DFT results

We ran r²SCAN on the SnSe (110) surface in No. 139 (6.0 Å film) and found that its surface formation energy is 0.12 J m-2.
We ran r²SCAN on the La6Ag2Zn (10-10) surface in No. 164 (14.1 Å film) and found that its surface formation energy is 0.77 J m-2.
When the Ti5Sn (100) surface in No. 65 (8.0 Å film) is calculated with r²SCAN, the surface formation energy is 1.79 J m-2.
We ran r²SCAN on the Ti6Al2O (0001) surface in No. 164 (4.6 Å film) and found that its surface formation energy is 2.36 J m-2.
When the (101) surface of V8Sn in I4/mmm (8.6 Å film) is calculated with PBEsol, the surface formation energy is 2.42 J m-2.
We ran LDA on the ZrNi3Ge2 (10-10) surface in No. 194 (6.8 Å film) (remark: doubtful: it includes the strain energy of another functional's geometry) and found that its surface formation energy is 2.35 J m-2.
We ran r2SCAN+D3(BJ)-ATM on the NbPdSi (010) surface in No. 62 (3.7 Å film) and found that its surface formation energy is 2.42 J m-2.
We ran PET-OMAD-S (machine-learned potential) on the BaAu2SnSb (100) surface in No. 119 (4.7 Å film) and found that its surface formation energy is 0.56 J m-2.
When the MnFe2F8 (110) surface in No. 121 (10.0 Å film) is calculated with CHGNet 0.3.0 (machine-learned potential) (remark: not the ground state), the surface formation energy is 0.41 J m-2.
When the Fe2GeO5 (001) surface in No. 63 (14.2 Å film) is calculated with r²SCAN, the surface formation energy is 1.16 J m-2.
We ran r2SCAN+D4 on the ordered Cd0.4Hg0.6S0.2Te0.8 (010) surface in No. 8 (4.5 Å film) (remark: doubtful: it includes the strain energy of another functional's geometry) and found that its surface formation energy is 0.24 J m-2.
When the LaIr (10-10) surface in No. 194 (3.8 Å film) is calculated with HSE06 (remark: doubtful: it includes the strain energy of another functional's geometry), the surface formation energy is 1.13 J m-2.